Computed values

GGA-PBEsol run on TiV3Al2C2 in P3m1, (11-20) surface plane, film 4.4 angstroms in thickness finished: E_surf = 2.88 J m-2
MACE-MPA-0 (machine-learned potential) run on MnCuCdAl in P4mm, (110) surface, 4.0 Å film finished: E_surf = 1.12 J m-2
PET-MAD-S 1.6 (machine-learned potential) run on BiSbSeTe2 in Cm, (010) surface plane, film 6.4 angstroms in thickness finished: E_surf = 0.39 J m-2
PET-OMAD-S+D3(BJ) (machine-learned potential) run on zinc-blende indium monoantimonide in F-43m, (110) surface plane, film 7.0 angstroms in thickness finished: E_surf = 0.66 J m-2